orthorhombic GeSiO4 (#65), (100) slab, 12.3 Å film
functional: PBEsol+D3(BJ)
E_vac − E_VBM: 7.99 eV

trigonal GeSi2 (#164), (11-20) slab, 5.8 Å film, hydrogen-capped
functional: DFT-PBEsol
E_vac − E_VBM: 4.74 eV